Task: estimate the r2SCAN meta-GGA result for NbRu2Al3 (#123).
Answer: average DOS within approximately ±0.2 eV of the Fermi level 0.665 states/eV per atom

Task: estimate the DFT (PBEsol) result for Rh5PtNi4 (#156) (-3.6% uniaxial deformation along [0001], cell otherwise fixed) (remark: doubtful).
Answer: average DOS within approximately ±0.2 eV of the Fermi level 1.708 states/eV per atom, spin polarisation in the vicinity of the Fermi level -2.38 %, largest single-site spin moment (m_max) 0.747 μ_B, total energy per atom referenced to zero strain 18.88 meV/atom and applied uniaxial stress (σ > 0 for tension) -15.93 GPa

Task: estimate the DFT (PBEsol) result for Cr3Al4 (#139).
Answer: average DOS within approximately ±0.2 eV of the Fermi level 0.485 states/eV per atom, spin polarisation in the vicinity of the Fermi level -15.06 % and largest single-site spin moment (m_max) 1.843 μ_B

Q: What does MS1 give for fluorite-type PtSn2 (#225) (-0.75% (111) biaxial strain)?
A: The average DOS within approximately ±0.2 eV of the Fermi level is 0.315 states/eV per atom, the mean Fermi velocity ⟨v_F⟩ is 8.976 10⁵ m/s, the total energy per atom referenced to zero strain is 1.420 meV/atom and the mean in-plane stress (negative in compression) is -1.139 GPa.

Task: estimate the rSCAN result for Ni3Au3Sn2 (#6) (+0.8% (001) biaxial strain).
Answer: average DOS within approximately ±0.2 eV of the Fermi level 0.500 states/eV per atom

Task: estimate the DFT (PBEsol) result for Ni3Se2 (Cmcm).
Answer: average DOS within approximately ±0.2 eV of the Fermi level 0.793 states/eV per atom

Q: What does vdW-DF3-opt1 give for Ca2NiN2 (#12)?
A: The average DOS within approximately ±0.2 eV of the Fermi level is 0.367 states/eV per atom.

Task: estimate the DFT (PBEsol) result for Sc3InO (#221).
Answer: average DOS within approximately ±0.2 eV of the Fermi level 0.633 states/eV per atom, Voigt–Reuss–Hill shear modulus 69.84 GPa, Young's modulus (Voigt–Reuss–Hill average) 172.4 GPa, elastic stiffness coefficient c11 197.3 GPa, elastic stiffness coefficient c12 63.60 GPa and elastic stiffness coefficient c44 71.90 GPa

Q: What does r2SCAN meta-GGA give for RuFe2ZnC (#123) (under an applied pressure of 10 GPa)?
A: The average DOS within approximately ±0.2 eV of the Fermi level is 0.579 states/eV per atom, the spin polarisation in the vicinity of the Fermi level is -53.96 % and the largest single-site spin moment (m_max) is 2.288 μ_B.

Task: estimate the LAK result for W6NiGa (Pm-3) (+1.2% biaxial strain in the (110) plane).
Answer: average DOS within approximately ±0.2 eV of the Fermi level 0.530 states/eV per atom

Q: What does MS-B86bl give for Ca2Au4Zn3Ga (#115) ([110] axis strained uniaxially by -3%) (remark: doubtful)?
A: The average DOS within approximately ±0.2 eV of the Fermi level is 0.397 states/eV per atom.

Task: estimate the HISS result for ZrGaNi6 (#123).
Answer: average DOS within approximately ±0.2 eV of the Fermi level 0.258 states/eV per atom

Task: estimate the DFT (PBEsol) result for FeCoSi (#194) (keeping the FeCoGa lattice).
Answer: average DOS within approximately ±0.2 eV of the Fermi level 1.108 states/eV per atom, spin polarisation in the vicinity of the Fermi level -47.12 % and largest single-site spin moment (m_max) 2.142 μ_B

Task: estimate the WC result for TiIr2Al5 (#139).
Answer: average DOS within approximately ±0.2 eV of the Fermi level 0.416 states/eV per atom

Q: What does PBEsol+SOC give for Zr2CoNiSb2 (P-4m2) (on the lattice of Zr2CoNiBi2)?
A: The average DOS within approximately ±0.2 eV of the Fermi level is 0.491 states/eV per atom.

Q: What does r2SCAN meta-GGA give for Hf2PtNi3Al2 (P3m1)?
A: The average DOS within approximately ±0.2 eV of the Fermi level is 0.550 states/eV per atom.

Q: What does HSE06 hybrid DFT give for CoPtAl2 (#4) ([100] axis strained uniaxially by -0.75%)?
A: The average DOS within approximately ±0.2 eV of the Fermi level is 0.175 states/eV per atom, the spin polarisation in the vicinity of the Fermi level is -42.14 % and the largest single-site spin moment (m_max) is 1.524 μ_B.

Task: estimate the vdW-DF2 result for CaYLi2Sn2 (#164).
Answer: average DOS within approximately ±0.2 eV of the Fermi level 0.446 states/eV per atom

Q: What does WC give for Zr4AlSiC2 (#187) (keeping the Zr4GaSiC2 lattice)?
A: The average DOS within approximately ±0.2 eV of the Fermi level is 0.371 states/eV per atom.

Task: estimate the rMGGAC result for BaCoRhP2 (#119).
Answer: average DOS within approximately ±0.2 eV of the Fermi level 0.719 states/eV per atom

Q: What does LAK give for Hf3NbCN3 (#38) (-1.5% (001) biaxial strain)?
A: The average DOS within approximately ±0.2 eV of the Fermi level is 0.279 states/eV per atom.

Task: estimate the DFT (PBEsol) result for Re3Fe3Ga2 (#47) (keeping the Mn3Fe3Ga2 lattice).
Answer: average DOS within approximately ±0.2 eV of the Fermi level 1.111 states/eV per atom, spin polarisation in the vicinity of the Fermi level -21.77 % and largest single-site spin moment (m_max) 1.761 μ_B

Q: What does WC give for PtAgCuAl (#47) (-0.8% (001) biaxial strain)?
A: The average DOS within approximately ±0.2 eV of the Fermi level is 0.361 states/eV per atom and the mean Fermi velocity ⟨v_F⟩ is 7.291 10⁵ m/s.

Task: estimate the TM result for Ru3In2B2 (Cmmm).
Answer: average DOS within approximately ±0.2 eV of the Fermi level 0.576 states/eV per atom

Task: estimate the DFT (PBEsol) result for Hf3GeN (#63) (-1.6% (100) biaxial strain).
Answer: average DOS within approximately ±0.2 eV of the Fermi level 0.389 states/eV per atom, total energy per atom referenced to zero strain 7.209 meV/atom and mean in-plane stress (negative in compression) -4.584 GPa

Q: What does r2SCAN meta-GGA give for Au5Ge (#12) (keeping the Pt5Ge lattice)?
A: The average DOS within approximately ±0.2 eV of the Fermi level is 0.320 states/eV per atom.

Task: estimate the HSE06 hybrid DFT result for MoPtCo (#11).
Answer: average DOS within approximately ±0.2 eV of the Fermi level 0.472 states/eV per atom, spin polarisation in the vicinity of the Fermi level -15.20 % and largest single-site spin moment (m_max) 1.907 μ_B

Task: estimate the DFT-LDA result for LaPt2Ni (#123).
Answer: average DOS within approximately ±0.2 eV of the Fermi level 0.723 states/eV per atom and mean Fermi velocity ⟨v_F⟩ 3.524 10⁵ m/s

Task: estimate the r2SCAN meta-GGA result for SmNiRuGe2 (I-4m2) (at 1.5 GPa) (remark: doubtful: the cells may be in different spin or electronic states, so their differences needn't come from the stated change).
Answer: average DOS within approximately ±0.2 eV of the Fermi level 1.457 states/eV per atom, spin polarisation in the vicinity of the Fermi level 72.85 % and largest single-site spin moment (m_max) 5.574 μ_B

Q: What does LAK give for SrMg2Pd (#63) (remark: doubtful: the k-mesh, or the interpolation on it, may be too coarse)?
A: The average DOS within approximately ±0.2 eV of the Fermi level is 0.594 states/eV per atom.

Task: estimate the DFT (PBEsol) result for Ta4FeIr3 (#139) (keeping the Hf4FeIr3 lattice).
Answer: average DOS within approximately ±0.2 eV of the Fermi level 0.961 states/eV per atom, spin polarisation in the vicinity of the Fermi level 2.85 % and largest single-site spin moment (m_max) 2.029 μ_B

Q: What does AM05 give for Ta9Cu (#65) (keeping the V9Cu lattice)?
A: The average DOS within approximately ±0.2 eV of the Fermi level is 0.816 states/eV per atom.